Computed values

At the RPBE//rev-vdW-DF2 level, the reaction Cu(P(CH3)3)(acac)* → Cu(CH3C(O)CHC(CH2)O)(P(CH3)3)* + H* on Al-terminated θ-CuAl2(001) precovered with 16.4 H per nm² (1.83 nm² cell, acac: acetylacetonate) (remark: the surface itself rearranges; the layer rearranges into a higher form than its reference, and a lower one may exist; may include a further rebuilding of the surface; a lower path, on which other bonds change too, may exist; the clean surface was searched harder than the layer) shows a change in transition-state energy from the clean surface, with both energies relative to the gas of 2.76 eV.

According to rev-vdW-DF2, the reaction Rh(acac)(cod)* → Rh(acac)* + cod* on Rh(111) precovered with 5.1 H per nm² (1.57 nm² cell, acac: acetylacetonate, cod: 1,5-cyclooctadiene) (remark: this method missed its lab check on clean surfaces' barriers; the clean surface's value is doubtful; only an estimate, as no saddle converged; it binds differently on the clean surface) has a change in transition-state energy from the clean surface, with both energies relative to the gas of 0.48 eV.

According to optB88-vdW//rev-vdW-DF2, the reaction HCHO* → CH2* + O* on Ir(111) precovered with 1.9 (Cp) per nm² (1.61 nm² cell) (remark: the same calculation in rev-vdW-DF2 missed its lab check on clean surfaces' barriers; the layer has a lower arrangement that the search missed; the clean surface's cell may differ in width) has a change in transition-state energy from the clean surface, with both energies relative to the gas of 0.06 eV.

At the r2SCAN+rVV10//rev-vdW-DF2 level, the dissociation step *SiH(CH3)3 → *SiH(CH3)2 + *CH3 on Si/Mo(110) with 10.7 Si atoms per nm² already on the surface (1.12 nm² of surface per periodic cell) (remark: the same calculation in rev-vdW-DF2 missed its lab check on clean surfaces' barriers; the clean surface's value is doubtful; it binds differently on the clean surface) shows a change in transition-state energy from the clean surface, with both energies relative to the gas of 0.56 eV.

At the r2SCAN+rVV10//rev-vdW-DF2 level, the dissociation of adsorbed CH3CH2I into adsorbed CH2CH2I and H on CH2CHCHCH2-precovered Ru(0001) (2.0 CH2CHCHCH2 per nm²) (1.02 nm² of surface per periodic cell) (remark: the same calculation in rev-vdW-DF2 missed its lab check on clean surfaces' barriers; the saddle is mainly another motion than the bond's breaking; the clean surface's value is doubtful; further bonds break past the saddle; the top lies below the separated reactants or products) shows a change in transition-state energy from the clean surface, with both energies relative to the gas of 0.28 eV.

According to rev-vdW-DF2, the reaction Co(CH2CHCH2)(CO)3* → Co(CH2CHCH2)(CO)2* + CO* on Co/Si-terminated CoSi(100) precovered with 2.6 CH2CHCH2 per nm² (1.56 nm² cell) (remark: this method missed its lab check on clean surfaces' barriers; the barrier may be too high, as the path starts above the reactants' lowest state; the clean surface's value is doubtful) has a change in transition-state energy from the clean surface, with both energies relative to the gas of 1.00 eV.

According to RPBE//rev-vdW-DF2, the reaction Si3H8* → SiH3SiHSiH3* + H* on Si-terminated C54-TiSi2(111) precovered with 15.4 F per nm² (1.36 nm² cell) (remark: the layer has a lower arrangement that the search missed; the surface itself rearranges; counts from the reactant's rearranged layer; the top may be too high, as its layer is in a higher form than the reactant's; may include a further rebuilding of the surface; it binds differently on the clean surface; the clean surface's value is doubtful) has a change in transition-state energy from the clean surface, with both energies relative to the gas of 2.80 eV.

At the r2SCAN+rVV10//rev-vdW-DF2 level, F loss from RuF5* to give RuF4* and F* on the Al-terminated (100) facet of RuAl already carrying 14.9 H adatoms per nm² (1.07 nm² of surface per periodic cell) (remark: the same calculation in rev-vdW-DF2 missed its lab check on clean surfaces' barriers; the layer rearranges into a higher form than its reference, and a lower one may exist; the clean surface's value is doubtful) shows a change in transition-state energy from the clean surface, with both energies relative to the gas of -1.01 eV.

According to RPBE//rev-vdW-DF2, the reaction Al(CH3)3* → Al(CH3)2* + CH3* on Al/Ir-terminated IrAl(110) precovered with 7.8 Cl per nm² (1.02 nm² cell) (remark: the layer rearranges into a higher form than its reference, and a lower one may exist; the clean surface was searched harder than the layer; only an estimate, as no saddle converged; it binds differently on the clean surface; the clean surface's value is doubtful) has a change in transition-state energy from the clean surface, with both energies relative to the gas of 1.39 eV.

According to r2SCAN+rVV10//rev-vdW-DF2, the reaction SiH3CH3* → SiH2CH3* + H* on Si-terminated PtSi(011) (axes b < a < c) precovered with 4.4 PF3 per nm² (1.58 nm² of surface per periodic cell) (remark: the same calculation in rev-vdW-DF2 missed its lab check on clean surfaces' barriers; the layer has a lower arrangement that the search missed; counts from the reactant's rearranged layer; the search may have missed a lower arrangement of the layer) has a change in transition-state energy from the clean surface, with both energies relative to the gas of 0.23 eV.

At the r2SCAN+rVV10//rev-vdW-DF2 level, Si3H8* → SiH3SiH2* + SiH3* on Si-terminated NbSi2(10-12) with 3.9 N(CH3)2 nm⁻² preadsorbed (1.53 nm² of surface per periodic cell) (remark: the same calculation in rev-vdW-DF2 missed its lab check on clean surfaces' barriers; the surface itself rearranges; the layer rearranges into a higher form than its reference, and a lower one may exist; only an estimate, as no saddle converged; it binds differently on the clean surface; the clean surface's value is doubtful) shows a change in transition-state energy from the clean surface, with both energies relative to the gas of 1.65 eV.

According to rev-vdW-DF2, the elementary step SiH2I2* → SiH2I* + I* on CoSi2(111) (Si termination) with 1,4-diisopropyl-1,4-diazabutadiene pre-adsorbed at 0.7 per nm² (1.49 nm² cell, iPr-dad: 1,4-diisopropyl-1,4-diazabutadiene) (remark: this method missed its lab check on clean surfaces' barriers; DFT didn't follow the whole path; the clean surface's cell may differ in width) has a change in transition-state energy from the clean surface, with both energies relative to the gas of 0.13 eV.

At the optB88-vdW//rev-vdW-DF2 level, the reaction Mo(N(CH3)2)4* → Mo(CH3NCH2)(N(CH3)2)3* + H* on Si-terminated tetragonal MoSi2(112) precovered with 19.4 Mo per nm² (1.65 nm² of surface per periodic cell) (remark: the same calculation in rev-vdW-DF2 missed its lab check on clean surfaces' barriers; the clean surface was searched harder than the layer; the clean surface's value is doubtful) shows a change in transition-state energy from the clean surface, with both energies relative to the gas of -2.84 eV.

According to optB88-vdW//rev-vdW-DF2, Cl loss from SiH2Cl2* to give SiH2Cl* and Cl* on the Si-terminated (10-12) facet of TaSi2 already carrying 17.7 Ta adatoms per nm² (1.53 nm² of surface per periodic cell) (remark: the same calculation in rev-vdW-DF2 missed its lab check on clean surfaces' barriers; the layer has a lower arrangement that the search missed; the surface itself rearranges; the clean surface's value is doubtful; further bonds break past the saddle) has a change in transition-state energy from the clean surface, with both energies relative to the gas of -3.01 eV.

At the RPBE//rev-vdW-DF2 level, the reaction HCl* → Cl* + H* on Ni-terminated δ-Ni2Si(100) (axes b < a < c) precovered with 3.8 SiCl per nm² (1.05 nm² cell) (remark: the clean surface's value is doubtful) shows a change in transition-state energy from the clean surface, with both energies relative to the gas of 0.03 eV.

According to rev-vdW-DF2, the reaction W(CH3)6* → W(CH2)(CH3)5* + H* on Si-terminated tetragonal WSi2(112) precovered with 4.8 CH3 per nm² (1.24 nm² cell) (remark: this method missed its lab check on clean surfaces' barriers; a lower path, on which other bonds change too, may exist; the clean surface's value is doubtful) has a change in transition-state energy from the clean surface, with both energies relative to the gas of 1.91 eV.